Ca2AlAsO6 in Fm-3m, #225
functional: r²SCAN+rVV10
magnetic moment per atom: 0.00 μ_B/atom

Ac2IF5 in P-3m1, #164
functional: r²SCAN
magnetic moment per atom: 0.00 μ_B/atom

delafossite CuCoO2 in R-3m
functional: r²SCAN
magnetic moment per atom: 0.00 μ_B/atom

Cs2CdP2O7 in Pnma, #62
functional: HSE
magnetic moment per atom: 0.00 μ_B/atom